compound & system & theory & ionized C impurity formation energy for E$_{F}$ at the top of the valence band [eV] \\
\hline
chalcopyrite MgGeAs$_{2}$ & C at the As position (C$_\text{As}$) & derived from HSE06, and from a hydrogen-like model (on r2SCAN+rVV10's band mass), and from the study of a defect (r2SCAN+rVV10, against HSE06's band edges) & 3.02 \\